Computed values

Q: What does r²SCAN give for MgAuIn (P-62m)?
A: The intraband plasma frequency is 5.88 eV, the Fermi velocity vF (rms) is 9.37 ×10⁵ m/s, the ρλ is 14.6 ×10⁻¹⁶ Ω m², the lowest free-carrier plasma energy is 5.72 eV, the maximum Drude plasma frequency is 6.19 eV and the ρλ along the most favorable axis is 13.3 ×10⁻¹⁶ Ω m².

Q: What does r²SCAN give for orthorhombic Ti6PtZn5 (#65)?
A: The density of states at the Fermi energy including spin-orbit interaction is 0.56 per eV per atom and the atomization energy per atom with SOC is 3.75 eV/atom.

Q: What does r²SCAN give for monoclinic LaTaN3 (#14)?
A: The atomization energy per atom with SOC is 6.52 eV/atom.

Q: What does r²SCAN give for orthorhombic ScMg2Sn3 (#65)?
A: The elastic stiffness C44 is -0.2 GPa, the elastic stiffness C55 is 17.7 GPa and the elastic stiffness C66 is 23.5 GPa.